* H2/a-Al2O3 (7.2 F nm⁻²), 0.90 intact molecules per nm²: RPBE-D3//r2SCAN+rVV10 (remark: not checked against measurements; one small patch, and a learned potential made the glass; the surface is metastable, as it has a lower form) adsorption energy E_ads (negative = exothermic) -0.14 eV
* PO(OMe)3 adsorbed on α-cristobalite SiO2(101) with 4.9 single silanols per nm², coverage 0.61 per nm², intact: RPBE-D3//r2SCAN+rVV10 (remark: the same calculation in r2SCAN+rVV10 missed its lab check) adsorption energy E_ads (negative = exothermic) -0.89 eV
* N2O/Si(110):H, with each top-layer Si bonded to a single H, 0.80 intact molecules per nm²: HSE06-D3//r2SCAN+rVV10 (remark: not checked against measurements; at best metastable, as a reacted form is lower in r2SCAN+rVV10) adsorption energy E_ads (negative = exothermic) -0.15 eV
* adsorbed CO2 on fluorinated monoclinic-phase HfO2(001) with a bridging F density of 7.6 nm⁻², 0.95 intact molecules per nm²: RPBE-D3//r2SCAN+rVV10 (remark: not checked against measurements; one of several forms of this termination; the surface is metastable, as it has a lower form) adsorption energy E_ads (negative = exothermic) -0.30 eV
* BuOH adsorbed on Ru(0001), with a quarter layer of O in hcp hollows (2×2), 0.99 intact molecules per nm²: rev-vdW-DF2 (remark: not checked against measurements) adsorption energy E_ads (negative = exothermic) -1.19 eV